Computed values

Formula & Space group & System & Functional & Remark & Result \\
\hline
2H-aluminium nitride & - & substitutional Ag on the Al site, net charge: +1, number of unpaired electrons: 3 & PBEsol (partly with r²SCAN force constants) + T-matrix & not checked against measurements; the defect's scattering is probably a little low; a charged defect's resonance can depend on the cell's size; leaves out scattering by the defect's spin or reorientation; from a small supercell, whose images affect the defect strongly & lowest resonant phonon-scattering frequency (sharp or broad, from the scattering phase shifts) 3.1 THz \\
substitutional Si on the Sn site in freestanding SnO monolayer & - & - & rev-vdW-DF2 & the same atoms are lower as another defect; a lower bound, as the guest's own compounds aren't counted; not checked against measurements & formation energy when neutral (Sn-rich, with Si from diamond-structure Si) -0.50 eV; formation energy when neutral (O-rich, with Si from diamond-structure Si) -3.13 eV \\
gaseous GaBr3(OMe2) & - & name: tribromo(dimethyl ether)gallium & G0W0@ωB97X-D3(BJ)//ωB97X-D3(BJ) & not checked against measurements & binding energy of occupied level 20 (counted from the highest, with levels of like energy grouped) 33.9 eV \\
bare Rh(111) & - & ordered monolayer of the amine C6H7N (R-NH2 → RNH2*, R = phenyl), 3.22 molecules per nm², 1 per cell & rev-vdW-DF2 & this kind of calculation missed its lab check; such tilts were far too large & tilt of the tails from the surface normal 46 degrees \\
amorphous oxide with a metal composition of In:Ga:Zn = 3:2:1 & - & Ga atom (bonded to 5 O; to 4 O without the defect; 3.93 Å from the defect) at an O vacancy holding two H (charge 0; as two H on metals; the missing O was bonded to 3 In and 1 Ga; nearest metals In at 2.1 Å, Ga at 2.2 Å, In at 2.4 Å, In at 2.4 Å and Ga at 3.7 Å) & HSE06 on r²SCAN geometries & such values missed their lab check; a learned potential made the glass & quadrupole coupling C_Q of ⁷¹Ga -8.3 MHz \\
Ti2AlC & P63/mmc & Zn migration by the interstitial mechanism & RPBE on r²SCAN geometries & not checked against measurements & migration barrier (within the (001) plane) 0.28 eV; upper bound on the migration barrier (in all three dimensions) 6.68 eV; solution energy at the highest saddle (against bulk Zn) 0.88 eV \\
gaseous AsCl2(hmds) & - & name: (bis(trimethylsilyl)amino)dichloroarsine & G0W0@ωB97X-D3(BJ)//ωB97X-D3(BJ) & - & binding energy of occupied level 13 (counted from the highest, with levels of like energy grouped) 14.6 eV; binding energy of occupied level 14 (counted from the highest, with levels of like energy grouped) 15.1 eV; binding energy of occupied level 15 (counted from the highest, with levels of like energy grouped) 15.5 eV; binding energy of occupied level 16 (counted from the highest, with levels of like energy grouped) 16.8 eV; binding energy of occupied level 17 (counted from the highest, with levels of like energy grouped) 19.0 eV \\
HF2⁻-induced Si–Si cleavage of SiH2(SiH3)-SiH3 in water (cluster model for Si) & - & 6 additional explicit water molecules, 1 M etchant, associative mechanism & ωB97M-V/C-PCM//B3LYP-D4 & this method missed its lab check & Gibbs energy of the reactant complex relative to the separated reactants (25 °C) 41.7 kJ/mol; Gibbs energy of the first transition state relative to the separated reactants (Si-F forms, 25 °C) 89.2 kJ/mol; Gibbs energy of the first intermediate relative to the separated reactants (adduct, 25 °C) 69.7 kJ/mol; Gibbs energy of the second intermediate relative to the separated reactants (with the bond broken and a new group on the center, 25 °C) 102.8 kJ/mol; Gibbs energy of the third intermediate relative to the separated reactants (with the bond broken and a new group on the center, 25 °C) 105.2 kJ/mol; Gibbs energy of the product complex relative to the separated reactants (25 °C) -53.6 kJ/mol \\
reaction Cu(P(CH3)3)(Cp)* → Cu(P(CH3)3)* + (Cp)* on Al-terminated θ-CuAl2(001) precovered with 6.6 CH3 per nm² & - & in-plane cell area 1.83 nm² & r²SCAN+rVV10//rev-vdW-DF2 & the same calculation in rev-vdW-DF2 missed its lab check on clean surfaces' barriers; the saddle has no imaginary mode on a rigid slab; the surface itself rearranges; the layer rearranges into a higher form than its reference, and a lower one may exist & energy of the transition state relative to the gas-phase reactant -0.35 eV \\
CHOH adsorbed on Mo(110) precovered with 1.7 (CH3)3CN per nm² & - & 1.75 nm² cell & r²SCAN+rVV10//rev-vdW-DF2 & the same calculation in rev-vdW-DF2 missed its lab check on clean surfaces & formation energy (against CH4(g), H2O(g) and H2(g)) 0.97 eV \\
4H-SiC & P63mc & B on C's site next to Si on C's site, 4H polytype, charge -1, on the C site with 4 Si at 1.89 Å & r²SCAN & such values missed their lab check & initial-state C 1s binding-energy shift from the perfect crystal (one atom 3.4 Å from the defect's centre) -0.42 eV; initial-state C 1s binding-energy shift from the perfect crystal (one atom 3.5 Å from the defect's centre) -0.43 eV; initial-state C 1s binding-energy shift from the perfect crystal (mean over 4 atoms 4.1 Å from the defect's centre) -0.46 eV; initial-state C 1s binding-energy shift from the perfect crystal (one atom 4.6 Å from the defect's centre) -0.55 eV \\
Ru(CH3)Cl3 adsorbed on Al/Ru-terminated RuAl(110) & - & - & optB88-vdW//rev-vdW-DF2 & the same calculation in rev-vdW-DF2 missed its lab check & formation energy (against Ru(s), CH4(g), HCl(g) and H2(g)) -2.59 eV \\
C & Fd-3m & interstitial C, net spin 1 μB at charge -1 and 0 μB at charge -2, in a metastable form at charge -1 & r²SCAN & one charge would lose its carrier to a band; such energies were too low in their lab check & vertical emission energy if radiative (hole capture at charge -2) 4.32 eV \\
one Zn atom on free-standing 1H-MoS2 single layer with one column of S (upper and lower) substituted by O & - & - & RPBE on r²SCAN+rVV10 geometries & the same calculation in r2SCAN+rVV10 missed its lab check & binding energy (at its deepest site, against the free atom, positive if bound) -0.23 eV; energy relative to the free atom (at the transition state for passing through) 5.81 eV; energy relative to an adatom on the pristine sheet (at its deepest site) 0.08 eV; energy relative to an adatom on the pristine sheet (at the transition state for passing through) 5.66 eV \\
aqueous oxidation of the Si-H bond of Si(OH)-H on an edge of a ten-atom cage cut from silicon and capped with H, as on a (100) face (a cluster model of silicon) by peracetic acid with HF & - & 3 more explicit waters, c(etchant) = 1 mol/L, etchant preassembled, oxidation in multiple steps & PBE0-D3(BJ)/SMD//B3LYP-D4 & this method missed its lab check; the change with temperature is unreliable & log10 of the Eyring rate per bond in s⁻¹ (80 °C, 1 mol/L of preassociated etchant) -1.1 \\
amorphous Ga-Zn oxide (Ga:Zn = 1:5) & - & O atom (neighbours Ga at 1.81 Å (which has 4 O), Zn at 1.95 Å (4 O), Zn at 1.95 Å (4 O); 3.22 Å from the defect) at an O vacancy (charge 0; the missing O was bonded to 1 Ga and 3 Zn; nearest metals Zn at 1.4 Å, Zn at 1.8 Å, Zn at 1.9 Å, Ga at 3.0 Å and Zn at 3.4 Å), 1 eV broadening, energy scale calibrated to ZnO's measured peak & LAK with a full core hole on r²SCAN geometries & such values missed their lab check; a learned potential made the glass; includes a lasting rearrangement of the glass & onset of the O K-edge absorption (where the cross-section reaches 0.25 Mb) 531.96 eV; centroid of the O K-edge absorption (over 528 to 548 eV) 538.59 eV; peak energy of the O K-edge absorption (1st of 3 peaks) 534.4 eV; peak energy of the O K-edge absorption (2nd of 3 peaks) 537.8 eV; peak energy of the O K-edge absorption (3rd of 3 peaks) 543.0 eV \\
gaseous GaCl2(NiPr2) & - & name: dichloro(diisopropylamido)gallium & B2GP-PLYP-D3(BJ)//ωB97X-D3(BJ) & not checked against measurements & adiabatic electron affinity 1.07 eV; anion vertical detachment energy 2.19 eV \\
zinc-blende gallium monoarsenide & - & Fe at an interstitial site, charge +2, spin 2, about C3v symmetry, nucleus: Ga with 4 As at 2.44 to 2.51 Å, 5.12 Å from the atom with the most spin & HSE & the isotropic part lacks core polarization & isotropic ⁶⁹Ga hyperfine coupling a -9.07 MHz; axial ⁶⁹Ga hyperfine coupling b (A∥ = a + 2b) -0.38 MHz \\
Ia-3 phase of In2O3 with chlorine incorporated at 1.04% of its oxygen sites (4.8×10²⁰ dopants per cm³) & - & neutral dopants on a regular lattice, r2SCAN cell of the dopant-free crystal, SOC off & LAK on r²SCAN geometries & not checked against measurements & Fermi level above the conduction band edge (undoped host with as many electrons in jellium) 0.814 eV \\
transition state of the gas-phase reaction Hf(MeCp)2(CH3)2 + HOSiH2OSiH2OH → Hf(OSiH2OSiH2OH)(MeCp)2(CH3) + CH4 & - & singlet path, step 2 of 2; path: direct proton transfer from the second OH; second reactant: a molecular model of a pair of neighbouring silanols; surface modeled: silica & ωB97X-D3(BJ) & - & Hf-O distance (bond that the reaction forms) 2.38 Å; Hf-O Mayer bond order (bond that the reaction forms) 0.42; H-C distance (bond that the reaction forms) 1.10 Å; H-C Mayer bond order (bond that the reaction forms) 0.99; H-O distance (bond that the reaction forms) 1.17 Å; H-O Mayer bond order (bond that the reaction forms) 0.48 \\
monoclinic ZrO2 & P21/c & Y on Zr's site next to interstitial H, charge +1, spin 1/2, about C1 symmetry, nucleus: O with 3 Zr at 2.06 to 2.14 Å, 4.96 Å from the atom with the most spin & DD-PBE0 on HSE06 geometries & a lower, rearranged state exists & isotropic ¹⁷O hyperfine coupling a -3.19 MHz; axial ¹⁷O hyperfine coupling b (A∥ = a + 2b) -4.03 MHz; quadrupole coupling eQVzz/h of ¹⁷O 0.70 MHz; net spin on the atom (in its Voronoi cell) 0.023 electrons \\
bare rutile GeO2(110) & - & ordered monolayer of the sulfonic acid C18H38O3S (R-SO3H → RSO3* + H*, R = octadecyl, H* on a surface anion), 4.2 molecules per nm², 3 per cell & rev-vdW-DF2 & this kind of calculation missed its lab check; sensitive to the slab's thickness; such tilts were far too large; not every molecule is bonded to the surface; protons moved, so the layer isn't quite the equation's product & mean tilt of the tails from the surface normal 41.3 degrees \\
monolayer Si2SSe in the SnS structure, Si and S on top, Si and Se at the bottom & - & uniform polarization switching, lattice not relaxed along the path & r²SCAN & not checked against measurements; the gap closes away from the polar form, so it's sensitive to the k-mesh & switching barrier 961.85 meV per 4-atom cell \\
Nb in place of one Si atom 1.4 Å below the Si-terminated MnP-type RhSi(011) surface & - & axes b < a < c & rev-vdW-DF2 & a whole plane shifted sideways, so it may depend on the slab's size & height of Nb above the clean surface's top atoms -1.50 Å; displacement of Nb from the lattice site 0.53 Å; distance from Nb to the nearest Rh 2.49 Å; distance from Nb to the nearest Si 2.75 Å; Bader charge of Nb 1.33 e; largest displacement of a host atom 0.56 Å \\
hydroxylated anatase TiO2(001), with 4.7 terminal OH per nm² & - & surface O atom (bonded to Ti, and to Ti of the adsorbate; 0.3 Å above the adsorbate-free surface's top heavy atom) beside the adsorbed product of the step O-Ti(OEt)3* + H2O → O-Ti(OH)(OEt)2* + EtOH (earlier: Ti(OEt)4 monomer binds at O-H and loses OEt as EtOH), coverage 0.78 per nm² & r²SCAN+rVV10 & the real surface's full reconstruction is left out; the product may have lower forms & bond length O-Ti 1.78 Å; bond length O-Ti (to the adsorbate) 1.84 Å \\
intermediate in the aqueous cleavage of the Si-C bond of Si(OH)2F-CH2SiH3 (a cluster model of SiC or SiCO) by water (helped by ethylenediamine) & - & 3 further explicit waters, etchant at 1 mol/L, associative path; at this point: adduct & B3LYP-D4/C-PCM & - & Si-C distance (bond to the leaving group) 1.889 Å \\
HfO2(001) (monoclinic, aminated, 3.8 bridging NH2 + 3.8 bridging OH per nm²) & - & N atom (in C8H25HfN4; bonded to 2 C and Hf; one of 3 alike) of reacted Hf(NMe2)4 (turned into C8H25HfN4 (with H from the slab, on N and O)), at a coverage of 0.95/nm² & PBEsol ΔSCF on r²SCAN+rVV10 geometries & not checked against measurements; the surface is metastable, as it has a lower form; other products may be lower & core-level N 1s binding-energy shift (relative to N bonded to 2 C and Hf in gaseous Hf(NMe2)4) -0.93 eV \\
intermediate of the gas-phase ligand exchange Ti(N(CH3)2)3Cp + AlH3 → TiH(N(CH3)2)3 + AlH2Cp & - & S = 0, new bonds formed and old bonds not yet broken & ωB97X-D3(BJ) & - & entropy at 298 K and 1 bar relative to the separated reactants -152.5 J/(mol K); Ti-Al distance (additional bond between the two reactants) 3.13 Å; Ti-Al Mayer bond order (additional bond between the two reactants) 0.25; total Hirshfeld charge on the first reactant's atoms 0.19 e \\
Hf single atom + 21.8° 5/7 tilt GB (N-N bonds) in free-standing h-BN monolayer & - & adsorbed from above, 96-atom sheet supercell & HSE06+rVV10 on r²SCAN+rVV10 geometries & the cell has a second, opposite boundary & highest filled level relative to the vacuum (on the atom's side) -3.95 eV; lowest empty level relative to the vacuum (on the atom's side) -2.17 eV \\
Ga2O3 with an amorphous structure & - & O atom (bonded to 3 Ga; 3.62 Å from the defect) at an O vacancy with one H 2.5 Å away (charge -1; as H on metal; the missing O was bonded to 3 Ga; the metals nearest to the vacant site are Ga at 1.1 Å, Ga at 1.6 Å, Ga at 2.5 Å, Ga at 3.1 Å and Ga at 3.4 Å) & LAK on r²SCAN geometries & such values missed their lab check; a learned potential made the glass; metals trap two of the electrons & quadrupole coupling C_Q of ¹⁷O 5.64 MHz \\
gas-phase proton-transfer ligand exchange between ZnCl2 and (CH3)3CNH2 forming Zn((CH3)3CNH)Cl + HCl & - & - & collision-limit rate theory on ωB97M-V//ωB97X-D3(BJ) & this method missed its lab check on rates; no saddle was found, and the real rate may be far lower & log10 of an upper bound on the reaction probability per collision (100 °C, high-pressure limit) -13.9; log10 of an upper bound on the reaction probability per collision (200 °C, high-pressure limit) -10.9; log10 of an upper bound on the reaction probability per collision (300 °C, high-pressure limit) -9.0; log10 of an upper bound on the reaction probability per collision (400 °C, high-pressure limit) -7.6 \\
sublimation Al2(C7H17N2O)2(Me)4(s) → Al2(C7H17N2O)2(Me)4(g) (C7H17N2O has SMILES CN(C)CC([O-])CN(C)C) & - & molecular crystal, P-1 symmetry, 1 formula unit per primitive cell, putative structure isotypic with the In analogue, ordered stand-in for a disordered structure & rev-vdW-DF2 & this method missed its lab check on differences between like compounds & change in zero-point energy on sublimation -2.0 kJ/mol \\